DFT results

With r²SCAN+rVV10 shifted to the HSE06 gap, we obtain for monoclinic Pb2ThCl8 (Cm, No. 8) a refractive index along c* at a wavelength of 589 nm of 2.01, a real part of the refractive index for E ∥ a at 589 nm of 2.13 and an index of refraction along b at a wavelength of 589 nm of 2.20.
With r²SCAN shifted to the HSE06 gap, we obtain for Tl2Ta2(HP5O16)(PO4)2 (P21/m) a refractive index at 589 nm at 13° to the c axis of 1.76, an index of refraction along b at a wavelength of 589 nm of 1.77 and a refractive index at 589 nm in a direction 18° from the a axis of 1.78.
Calculations on triclinic C10H4CuN5O2 (P-1, No. 2) with r²SCAN+rVV10 shifted to the HSE06 gap yield a refractive index at 589 nm for light polarized at 36° to b of 1.65, a refractive index at 589 nm at 37° to the c axis of 2.49 and a refractive index at 589 nm in a direction 37° from the a axis of 3.57.
With r²SCAN shifted to the HSE06 gap, we obtain for monoclinic NaTiO(PO4) (P21/c, No. 14) a refractive index at 589 nm normal to the bc plane of 1.82, an index of refraction along b at a wavelength of 589 nm of 1.84 and a refractive index at 589 nm for light polarized along c of 2.07.
Calculations on monoclinic CsBePuS3 (P21/m, No. 11) with r²SCAN+rVV10 shifted to the HSE06 gap yield a refractive index at 589 nm in a direction 25° from the a axis of 2.03, a refractive index at 589 nm at 45° to the c axis of 2.28 and an index of refraction along b at a wavelength of 589 nm of 2.47.
With r²SCAN+rVV10 shifted to the HSE06 gap, we obtain for monoclinic Cs3DyEr2Te6 (C2/m, No. 12) a refractive index along c* at a wavelength of 589 nm of 2.61, a real part of the refractive index for E ∥ a at 589 nm of 2.80 and an index of refraction along b at a wavelength of 589 nm of 2.80.
Calculations on PbSn(AsO4)2 (C2/m) with r²SCAN shifted to the HSE06 gap yield an index of refraction along b at a wavelength of 589 nm of 1.85, a refractive index at 589 nm in a direction 19° from the a axis of 1.86 and a refractive index at 589 nm at 16° to the c axis of 1.94.
With r²SCAN+rVV10 shifted to the HSE06 gap, we obtain for triclinic C20H17NO (P-1, No. 2) a refractive index at 589 nm in a direction 36° from the a axis of 1.67, a refractive index at 589 nm for light polarized at 29° to b of 1.94 and a refractive index at 589 nm at 16° to the c axis of 2.01.
Calculations on triclinic C14H9O10S2Yb (P-1, No. 2) with r²SCAN+rVV10 shifted to the HSE06 gap yield a refractive index at 589 nm in a direction 29° from the a axis of 1.56, a refractive index at 589 nm for light polarized at 4° to b of 1.87 and a refractive index at 589 nm at 31° to the c axis of 1.89.
Calculations on SnGeMoO6 (P42nm) with r²SCAN shifted to the HSE06 gap yield an ordinary refractive index at 589 nm of 2.59 and a refractive index at 589 nm for light polarized along c of 2.74.
With r²SCAN shifted to the HSE06 gap, we obtain for tetragonal Rb3TiF7 (P4/mbm, No. 127) an ordinary refractive index at 589 nm of 1.50 and a refractive index at 589 nm for light polarized along c of 1.51.
Calculations on BiScWO6 (P-31c) with r²SCAN shifted to the HSE06 gap yield an ordinary refractive index at 589 nm of 2.48 and a refractive index at 589 nm for light polarized along c of 2.47.